Computed values

Calculations on NaCl₂ (I4/mmm) with r2SCAN+D3(BJ)-ATM yield a volume of 26.5 Å³/atom.
Calculations on ZrS2 (R-3m) (-0.5% biaxial strain in the (0001) plane) with PET-OMAD-S+D3(BJ) (machine-learned potential) yield a lowest zone-center optical phonon frequency (negative if imaginary) of 27.62 cm-1.
Calculations on Co₄Al₃Si (Im3̄m) with PBEsol yield a density of electronic states g(E) within roughly 0.4 eV on either side of the Fermi level of 0.520 states/eV per atom, a degree of spin polarisation around EF of 27.47 %, a GH of 98.38 GPa, a Young's modulus (Voigt–Reuss–Hill average) of 254.5 GPa, a maximum zone-centre vibrational frequency of the computational cell of 413.0 cm-1 and a highest spin moment of any atom of 0.363 μ_B.
With rVV10, we obtain for GeTe (I4/m) a lowest zone-center optical phonon frequency (negative if imaginary) of 30.01 cm-1.